GaAl3P4 (P-43m), Si interstitial, alloy with ordered site occupancies by DD-RSH-CAM → distance from the Si atom to its nearest neighbour, P (charge +1) 2.25 Å, distance from the Si atom to its nearest neighbour, Ga (charge 0) 2.27 Å, distance from the Si atom to its nearest neighbour, P (charge -1) 2.28 Å, distance from the Si atom to its nearest neighbour, P (charge -2) 2.26 Å